weberite-type La3NbO7 (#62); GW (G0W0 from r2SCAN); theoretical direct band gap 4.772 eV
GaBr2 (Cm); HSE06; theoretical direct band gap 3.862 eV
Cl6IRb (#166); r2SCAN; theoretical direct band gap 2.200 eV
C2H6Hg (#14), pressurized to 2 GPa; r2SCAN+rVV10; theoretical direct band gap 4.300 eV